First-principles data

Task: estimate the DD-PBE0 on HSE06 geometries result for a F dopant on an O site complexed with a Sr dopant on a Hf site (F$_{O}$–Sr$_{Hf}$) in m-HfO$_{2}$ (charge 0, spin 1/2, on the O site with 3 Hf at a mean 2.08 Å, about C1 symmetry, nucleus: Hf with 7 O at 1.97 to 2.32 Å, 2.1 Å from the atom with the most spin) (remark: this charge is never the stable one; the isotropic part lacks core polarization).
Answer: isotropic ¹⁷⁷Hf hyperfine coupling a -22.4 MHz and axial ¹⁷⁷Hf hyperfine coupling b (A∥ = a + 2b) -1.09 MHz